DFT results

Crystal & Symmetry & Case & Theory & Result \\
\hline
Mg2SeS & P3m1 & 1 + 1 superlattice & DFT-r2SCAN & mean atomic volume 24.3 Å³/atom \\
Mg$_7$SrO$_8$ & P3m1, trigonal & - & DFT-r2SCAN & formation energy per atom -2.79 eV atom⁻¹ \\
InAl2NP2 & I-4m2 & -4.5% uniaxial strain along [001], other dimensions held & DFT-PBEsol & E$_{strain}$ 12.49 meV per atom; uniaxial stress (tension positive) -4.981 GPa \\
InCuSO & C2/m, monoclinic & - & TM & mean atomic volume 17.4 Å³/atom \\
Cd$_4$K$_2$Cs$_2$AsP$_3$ & Cm, monoclinic & - & DFT-PBEsol & mean atomic volume 29.9 Å³/atom \\
ZrHfO$_4$ & P$\bar{4}$m2, tetragonal & +4.5% shear strain between [001] and [110] & HSE06+BSE & lowest direct exciton binding energy 0.437 eV; lowest bright exciton energy 5.661 eV; index of refraction n at a wavelength of 589 nm accounting for electron-hole attraction 2.301 \\
ScCd2 & P6/mmm & on the lattice of YCd2 & DFT-r2SCAN & in-plane ρλ product 13.47 10⁻¹⁶ Ω m²; ρ$_{0λ}$ along c 8.685 10⁻¹⁶ Ω m² \\
Sb2GeS & I-42d & - & PET-MAD-S 1.6 (machine-learned potential) & formation energy per atom 0.33 eV atom⁻¹ \\